Computed values

Task: estimate the PW91 result for copper indium oxide (Pna2₁, #33).
Answer: computed band gap E_g 0.48 eV

Task: estimate the HSE06@PBE result for ZnGeO2 (Cmc21) (at 4.5 GPa) (remark: doubtful: the step to a band edge, which was taken from another method's bands, may not hold here).
Answer: computed band gap E_g 2.59 eV